- Fe3CoPd4Mn4Ni4 in P2/m: DFT (r2SCAN) near-Fermi-level density of states (DOS, window half-width ≈ 0.4 eV) 0.755 states/eV per atom, spin polarisation near the Fermi level -41.08 %, largest single-site spin moment (m_max) 3.507 μB
- MgHg2ZnS4 in R3m: DFT (PBEsol) Debye temperature (elastic) 214.5 K